Simulation summary

According to r²SCAN, the (001) surface of Bi2NbTi5 [P-4m2] (terminated by Bi over 2 Ti and, on the other side, terminated by Ti over Bi) has a mean specific surface energy of 1.46 J m⁻² and a mean direction-averaged surface stress (tensile positive) of 1.4 N/m. According to r²SCAN, the (101) surface of dipotassium pentafluoroaluminate [P4/mmm] (terminated by 2 F over KAl and, on the other side, terminated by KF over 2 F) has a mean specific surface energy of 0.42 J m⁻², an E − E_VBM of occupied surface states of 0.41 eV and a mean direction-averaged surface stress (tensile positive) of 0.2 N/m. At the r²SCAN level, the (100) surface of Al3LaNi2 [Cmcm] (terminated by LaAl over NiAl and, on the other side, terminated by NiAl over NiAl) shows a mean specific surface energy of 1.53 J m⁻² and a mean direction-averaged surface stress (tensile positive) of 0.8 N/m. According to r²SCAN, the (101) surface of Ca5MgZn2 [I4/mcm] (terminated by Ca over Ca and Zn and, on the other side, terminated by Ca over Zn) has a mean specific surface energy of 0.69 J m⁻² and a mean direction-averaged surface stress (tensile positive) of 0.2 N/m. At the r²SCAN level, the (110) surface of Ag2Al2SSe3 [C2] (terminated by Ag over Se and, on the other side, terminated by Se over Al) shows a mean specific surface energy of 0.42 J m⁻² and a mean direction-averaged surface stress (tensile positive) of 0.1 N/m. According to r²SCAN, the (0001) surface of NSi3Zr5 [P63/mcm] (terminated by Zr2N over Zr3Si3 and, on the other side, terminated by Zr3Si3 over Zr2N) has a mean specific surface energy of 2.04 J m⁻² and a mean direction-averaged surface stress (tensile positive) of 1.0 N/m. At the r²SCAN+rVV10 level, the (101) surface of AgCuZnSiTe4 [I-4] (ending in Ag over Te and, on the other side, ending in Te over Si) shows a mean specific surface energy of 0.56 J m⁻² and a mean direction-averaged surface stress (tensile positive) of 0.3 N/m. At the r²SCAN+rVV10 level, the (1-11) surface of Ag2BaSSe3V [P1] (terminated by Se over Se and BaAg2V and, on the other side, terminated by SeS over BaAg2V) shows a mean specific surface energy of 0.39 J m⁻² and a mean direction-averaged surface stress (tensile positive) of 0.9 N/m. According to r²SCAN, the (101) surface of NbO4Ru [I41md] (terminated by a half layer of Ru over O) has a mean specific surface energy of 1.67 J m⁻² and a mean direction-averaged surface stress (tensile positive) of 0.3 N/m. At the r²SCAN level, the (001) surface of AgMnS4Sn [Imma] (terminated by 2 S over 2 Sn and, on the other side, terminated by Ag over 2 S) shows a mean specific surface energy of 0.38 J m⁻² and a mean direction-averaged surface stress (tensile positive) of 0.6 N/m. According to r²SCAN, the (100) surface of Y2Pd2In [P4/mbm] (ending in In over Pd and, on the other side, ending in Pd over Y) has a mean specific surface energy of 1.32 J m⁻² and a mean direction-averaged surface stress (tensile positive) of 0.6 N/m. According to r²SCAN+rVV10, the (100) surface of Ba3Mg2As4 [C2/m] (ending in half a plane of Ba over Mg and, on the other side, ending in half a plane of Ba over As) has a mean specific surface energy of 0.82 J m⁻² and a mean direction-averaged surface stress (tensile positive) of 0.2 N/m. According to r²SCAN+rVV10, the (101) surface of Al2Se2Te [I41md] (terminated by a half layer of Al over Te and, on the other side, terminated by a half layer of Al over 3 Se) has a mean specific surface energy of 0.66 J m⁻² and a mean direction-averaged surface stress (tensile positive) of -0.1 N/m. At the r²SCAN level, the (011) surface of BaP10 [Cmc21] (terminated by a half layer of P over 2 P and 2 P and, on the other side, terminated by a half layer of P over P) shows a mean specific surface energy of 0.42 J m⁻² and a mean direction-averaged surface stress (tensile positive) of 0.2 N/m. According to r²SCAN, the (101) surface of Mn13Si3 [P4mm] (terminated by Mn6Si2 over Mn7Si and, on the other side, terminated by Mn7Si over Mn6Si2) has a mean specific surface energy of 1.66 J m⁻² and a mean direction-averaged surface stress (tensile positive) of -0.4 N/m. According to r²SCAN, the (100) surface of L12 Pd3Y (terminated by YPd over 2 Pd and, on the other side, terminated by 2 Pd over YPd) has a mean specific surface energy of 1.68 J m⁻² and a mean direction-averaged surface stress (tensile positive) of 1.5 N/m.